When a sheet of Mo2S3Se (P21/m) (2 layers) is calculated with PET-MAD-S 1.6+D3(BJ) (machine-learned potential), the cleavage energy is 0.48 J m⁻².